DFT results

Al8SbAs7 [F-43m], Na_Al center, an ordered alloy, on the 16e site with 4 As neighbours at a mean 2.48 Å; DFT-r2SCAN; minimum Na–As interatomic distance in charge state -1 2.69 angstrom; Na off-site displacement, q = -1 0.13 angstrom